DFT results

Calculations on Ga on Al's site next to interstitial H in wurtzite AlN (P63mc) (charge -1, Cs symmetry, local vibrational mode: the 3rd highest of 3) with RPBE at r2SCAN's lattice yield a vibrational frequency in the harmonic approximation of 1346 cm⁻¹.